| compound | symmetry | case | functional | remark | result |
|---|---|---|---|---|---|
| vanadium ditelluride | - | two-dimensional crystal, two layers, turned 180°, Te over a hollow | LDA | - | vacuum work function 5.29 eV |
| trigonal MnCdPI | P3m1 | - | r2SCAN+rVV10 | - | net magnetization 1.12 μ_B/atom |
| TiCrCo2Sb2 | R3m | - | GGA-PBE | doubtful | net magnetization 0.33 μ_B/atom |
| trigonal Pd3CoSeSTe2 | P3m1 | 1 + 1 superlattice | GGA-PBE | - | enthalpy of formation -0.20 eV/atom |
| trigonal In2AlN3 | P3m1 | - | PBE+D3 | - | calculated band gap 0.39 eV |
| Al3Ga3P2As2Sb2 | Pm | 1 + 1 superlattice | PET-OMAD-S (machine-learned potential) | - | incompressibility 61 GPa |
| In2SeS | - | sheet, two layers, turned 180°, Se over S | PBE+D2 | doubtful | E_vac − E_CBM 4.86 eV |
| MoTe2 | - | sheet | MS2 | - | E_vac − E_CBM 3.87 eV |
| tetragonal Zr2NiPtGe2 | P-4m2 | 4 + 4 superlattice | GGA-PBEsol | - | enthalpy of formation -0.92 eV/atom |
| trigonal ordered W0.5Mo0.5SeS | P3m1 | 2 + 2 superlattice | PBE+D3(BJ) | - | volume per atom 18.5 Å³/atom |
| InGaAl2O6 | Pm | 2 + 2 superlattice | revPBE | - | enthalpy of formation -2.08 eV/atom |
| tetragonal WSiGe | P4/mmm | 1 + 1 superlattice | GGA-PBE | - | crystallographic density Dx 10.83 g cm⁻³; avg. NN distance rNN 2.648 angstrom; a-axis lattice constant 3.286 angstrom; c-axis length 8.080 angstrom; mean bond length at the Si site for 10-fold coordination 2.681 angstrom; mean bond length at the Ge site for 10-fold coordination 2.699 angstrom |